Simulation summary

bulk HfO2 (P21/c), etch reaction HfO2(s) + 4 iPrOH(g) → Hf(OiPr)4(g) + 2 H2O(g) / RPBE//r2SCAN+rVV10 (remark: only r2SCAN+rVV10 has a lab check's verdict) / energy change of the overall reaction per etched atom: 0.80 eV